Within DFT (PBE), the (11-20) surface of ordered In0.25Al0.75P (space group No. 156) (7.9 Å thick layer) is found to have an electron affinity of 3.79 eV.

A sheet of GeSSe (space group P3m1) (2 layers) was studied in hybrid DFT (HSE06), where its computed energy band gap equals 0.62 eV.

A Pb dopant on a P site (site 3 of 3) in ordered Ta0.25Nb0.75P (space group No. 5) (1 in every 16 substituted) was studied in DFT (r2SCAN), where its ΔE_sub equals 4.74 eV.

Within DFT (PBEsol), the (1 0 0) surface of TiNiGe2 (space group No. 31) (7.7 Å thick layer) is found to have a DOS near E_F (about ±0.2 eV) of 0.613 states/eV per atom.

LaIrSi3 (space group I4mm) was studied in revTPSS, where its DOS near E_F (about ±0.4 eV) equals 0.313 states/eV per atom.

Within PBE+D3, neutral O in an interstitial position in t-Se (relative to the pure elements, supercell of 27 atoms) (remark: doubtful: it includes the strain energy of another functional's geometry) is found to have a defect formation enthalpy ΔH_f of 0.11 eV.

Within DFT (PBE), YInAlN3 (space group No. 8) is found to have a θ_D^el of 434.4 K.

Within DFT (PBE), the (0 0 1) surface of galena (PbS) (space group No. 225) (6.0 Å thick layer) is found to have an IP of 4.49 eV. Experiment gives PbS (Fm-3m) an ionisation energy of 5 eV (photoemission threshold).

Within PBE+D4, the (1 1 0) surface of B2 KI (15.4 Å thick layer) is found to have an electron affinity of 2.00 eV. When KI (Fm-3m) is measured, the electron affinity is 1.2 eV.

TiRuIrAl (space group No. 99) was studied in DFT (PBEsol), where its bulk modulus B equals 239 GPa.

Within DFT (PBEsol), a neutral Pd vacancy (next to 3 Al and 6 Y) in YPdAl (space group P31m) (27-atom cell, from the pure elements) is found to have a defect formation enthalpy ΔH_f of 2.31 eV.

The (0001) surface of hcp Ag (space group No. 194) (7.2 Å thick layer) was studied in SCC-DFTB (tight binding), where its DOS near E_F (about ±0.2 eV) equals 0.381 states/eV per atom.